{"compound": "Sc₄Al₃Cu", "space_group": "Im3̄m", "method": "PW91", "remark": "doubtful: it includes the strain energy of another functional's geometry", "energy of mixing from ScCu and ScAl in the Pm-3m structure [meV/atom]": 11.81}
{"compound": "Sc₄AlCu₃", "space_group": "Im3̄m", "method": "MACE-MPA-0 (machine-learned potential)", "energy of mixing from ScCu and ScAl in the Pm-3m structure [meV/atom]": 10.70}